DFT results

compound & space group & case & functional & remark & ΔE relative to the Cm ordered structure (42% unlike pairs) [meV/atom] \\
\hline
Nb$_{3}$AsP$_{2}$ & No. 8 & Cm chemical order, 50% hetero-pairs & LAK & doubtful: it includes the strain energy of another functional's geometry & -1.574 \\
ordered Al$_{0.25}$Ga$_{0.75}$As & No. 6 & - & GFN1-xTB (tight binding) & - & 0.106 \\
ordered Ga$_{0.75}$Al$_{0.25}$Sb & No. 8 & Cm chemical order, 46% hetero-pairs & PET-OMAD-S (machine-learned potential) & - & 0.247 \\
ordered Sn$_{0.125}$Si$_{0.375}$Ge$_{0.5}$ & No. 8 & Cm chemical order, 46% hetero-pairs & GFN1-xTB (tight binding) & - & -7.391 \\
ordered In$_{0.75}$Al$_{0.25}$Sb & No. 8 & - & r2SCAN & - & 5.229 \\
ordered Al$_{0.25}$Ga$_{0.75}$N & No. 6 & - & PBEsol & - & -0.442 \\
BeZn$_{3}$Te$_{4}$ & No. 9 & - & PBEsol & doubtful: it includes the strain energy of another functional's geometry & -0.083 \\
ordered ZnS$_{0.25}$Se$_{0.75}$ & No. 9 & - & PBEsol & doubtful: it relaxed to a cell whose proportions differ from the given one's by over 8% & 0.026 \\